{"formula": "monoclinic zirconium dioxide", "case": "substitutional palladium on the zirconium site (Pd_Zr), charge +2, spin 1, about C1 symmetry, nucleus: Zr with 7 O at 2.03 to 2.33 Å, 2.33 Å from the atom with the most spin", "xc": "HSE06", "remark": "hardly checked against measurements for such a metal; a lower, rearranged state exists; the isotropic part is numerically unsure by about 3 MHz; the isotropic part lacks core polarization", "⁹¹Zr hyperfine interaction tensor eigenvalue closest to zero [MHz]": 7.84, "zirconium-91 principal hyperfine coupling (intermediate in magnitude) [MHz]": 8.82, "largest-magnitude principal value of the ⁹¹Zr hyperfine tensor [MHz]": 9.47}